1. trigonal NbCrGaC in P-3m1, no. 164: r2SCAN ρλ along the worst axis 145 ×10⁻¹⁶ Ω m²
2. tetragonal Hf₃Zn₂Al in P4/mmm, no. 123: r2SCAN ρλ along the worst axis 41.4 ×10⁻¹⁶ Ω m²
3. orthorhombic RhCu in Pmmn, no. 59: r2SCAN ρλ along the worst axis 10.6 ×10⁻¹⁶ Ω m²
4. orthorhombic Ca₃YB₂₄ in Cmmm, no. 65: r2SCAN ρλ along the worst axis 77.3 ×10⁻¹⁶ Ω m²
5. tetragonal Ba₄Mg₃Ag in P4/mmm, no. 123: r2SCAN ρλ along the worst axis 21.1 ×10⁻¹⁶ Ω m²
6. orthorhombic CaLaPtAg in Amm2, no. 38: r2SCAN ρλ along the worst axis 22.3 ×10⁻¹⁶ Ω m²
7. orthorhombic Zr₃SnS in Pnma, no. 62: r2SCAN ρλ along the worst axis 43.8 ×10⁻¹⁶ Ω m²
8. CrRu5Ga4 in P4/mmm: r2SCAN ρλ along the worst axis 57.3 ×10⁻¹⁶ Ω m²